Simulation summary

With r2SCAN, we obtain for WBaPO6 (space group P312, #149) a formation energy of -2.45 eV per atom.

With PBEsol, we obtain for Zr2AlKO6 (space group Pmmm, #47) a formation energy of -2.90 eV per atom.

Calculations on Cu3Au4Pt (space group Pmmm, #47) with r2SCAN yield a formation energy of -0.04 eV per atom.

With LDA, we obtain for Al7PAs4Sb2 (space group R3m, #160) (remark: doubtful: it includes the strain energy of another functional's geometry) a formation energy of -0.35 eV per atom.